First-principles data

## gaseous YCl3(NCMe)⁺, doublet, cation of: (acetonitrile)trichloroyttrium
ωB97X-D3(BJ) results
shortest Y–Cl bond length (central atom to ligand): 2.382 Å
maximum centre-to-ligand Y–Cl distance: 2.534 Å
Y–N distance: 2.362 Å
minimum Cl-Y-Cl angle: 62 °
maximum Cl-Y-Cl angle: 122 °
smallest Cl–Y–N bond angle: 112 °

## amorphous phase of InGaZnO4 (3 K/ps quench), O atom (neighbours Zn at 2.03 Å (which has 4 O), In at 2.12 Å (6 O), In at 2.26 Å (6 O), In at 2.42 Å (5 O); 3.22 Å from the defect) at interstitial H (charge -1; as H on metal; nearest metals In at 1.8 Å, Zn at 1.9 Å, Zn at 2.1 Å, Zn at 2.3 Å and In at 3.2 Å)
HSE06 on r2SCAN geometries results
remark: such values missed their lab check; a learned potential made the glass; usually not the lowest form at this charge; includes a lasting rearrangement of the glass
¹⁷O NMR quadrupolar coupling parameter C_Q: 3.10 MHz
quadrupolar asymmetry parameter η_Q: 0.36

## InN (P63mc, #186), vacancy on the N sublattice at the (10-10) inversion domain wall (IDB* model), q = +1
HSE06 on r2SCAN geometries results
remark: not checked against measurements
segregation energy at the site closest to the fault plane (negative = bound): -0.195 eV

## gaseous OsI, name: osmium monoiodide
binary-encounter-Bethe (BEB) theory on Hartree-Fock orbitals with an ωB97M-V threshold results
remark: not checked against measurements; its ionization threshold is unsure; Hartree-Fock's electronic state may differ from DFT's
maximum of the total ionization cross section σ_ion(E) for electron collisions: 11.9 Å²
peak position of the electron-impact ionization cross section: 57 eV

## amorphous SiBCN (hydrogen content 8 at.%, cell composition Si28B24N54C8H10), one Kr atom, lowest-energy interstitial site of one cell, centre 2.6 Å from the nearest pristine host atom, shortest contact with the host Kr···H 2.64 Å
r2SCAN on r2SCAN+rVV10 geometries results
remark: not checked against measurements; the glass is a bond-switching model
incorporation energy relative to the isolated gas species (negative if bound): 0.32 eV

## gas-phase dissociative ionization e⁻ + BH(OMe)2 → BH(OMe) + OCH3⁺ (rearranged) + 2 e⁻
CCSD(T)//ωB97X-D3(BJ) results
remark: not checked against measurements
reaction threshold energy from thermochemistry at 0 K: 12.99 eV

## amorphous In-Ga-Zn-O (In:Ga:Zn = 5:1:6), In atom (with a share of the trapped electrons; neighbours O at 2.12, 2.14 and 2.25 Å; nearest metal In at 2.98 Å; 2.99 Å from the defect) at an O vacancy holding one H (charge -1; as H on metal; the missing O was bonded to 1 In, 1 Ga and 1 Zn; nearest metals Ga at 1.8 Å, Zn at 2.1 Å, In at 2.7 Å, In at 3.0 Å and Zn at 3.0 Å)
HSE06 ΔSCF on r2SCAN geometries results
remark: not checked against measurements; a learned potential made the glass; it may ionize in a larger cell; metals trap two of the electrons, and in HSE06 such forms are almost never as stable as charge +1; includes a lasting rearrangement of the glass; without the cell's charged background, about 0.2 eV higher per unit of positive charge
In 3d core-level shift (CLS) from the mean In binding energy in the pristine film: -0.38 eV

## gas-phase reaction MoCl5 + Si(OOH)(OSiH3)3 → Mo(OOSi(OSiH3)3)Cl4 + HCl, second reactant: a molecular model of a hydroperoxide; surface modeled: silica
ωB97M-V//ωB97X-D3(BJ) results
remark: not checked against measurements; another of the model's groups binds in the highest saddle, which may lie too low
ΔH‡(298 K) relative to separated reactants on the doublet surface: 2.2 kJ mol⁻¹

## bare Si(100), with buckled dimers (p(2×2)), intact adsorbed InMe3, coverage 0.85 per nm²
r2SCAN on r2SCAN+rVV10 geometries results
remark: at best metastable, as a reacted form is lower
change in the vacuum energy level from the adsorbate-free to the adsorbate-covered surface: 0.35 eV

## gas-phase reaction TaCl4 → TaCl3 + Cl
PBE0-D3(BJ) results
remark: a ground state's spin is unsure
bond strength as the dissociation enthalpy at T = 298 K: 430.7 kJ mol⁻¹
entropy change of the reaction at 298 K and 1 bar: 125 J/(mol K)

## clean CoSi2(111) surface with Si–Co–Si trilayer termination, Al atom (bonded to 3 C, and to Si and Co of the surface) of intact adsorbed AlEt3, coverage 0.91 × 10¹⁴ cm⁻²
PBEsol ΔSCF on r2SCAN+rVV10 geometries results
remark: not checked against measurements; at best metastable, as a reacted form is lower
core-level Al 2p3/2 binding-energy shift (relative to Al bonded to 3 C in gaseous AlEt3, after adding the adsorbate-free surface's work function): -1.17 eV

## Al(C2H5)Cp adsorbed on Al/Co-terminated CoAl(110)
rev-vdW-DF2 results
smallest bond length between Al of the adsorbate and Co of the surface: 2.45 Å
shortest Al-Al bond length at the adsorbate/surface interface: 2.55 Å
smallest bond length between C of the adsorbate and Co of the surface: 2.07 Å
smallest bond length between C of the adsorbate and Al of the surface: 2.25 Å
longest Al-C bond length in the adsorbate: 2.21 Å
d_max(C-C) within the adsorbate: 1.53 Å